DFT results

1. Li3Ni3Sn2 [R3m]: DFT (r2SCAN) colour CIELAB (L*) 75, colour CIELAB (a*) 6, colour CIELAB (b*) 11, colour CIELAB (C*) 13
2. TaNbMo3 [C2/m]: DFT (r2SCAN) colour CIELAB (L*) 82, colour CIELAB (a*) 1, colour CIELAB (b*) -2, colour CIELAB (C*) 2
3. LaNi2 [I41/amd]: DFT (r2SCAN) colour CIELAB (L*) 81, colour CIELAB (a*) -1, colour CIELAB (b*) 3, colour CIELAB (C*) 3
4. D022 vanadium trialuminide: DFT (r2SCAN) colour CIELAB (L*) 80, colour CIELAB (a*) -3, colour CIELAB (b*) 0.00, colour CIELAB (C*) 3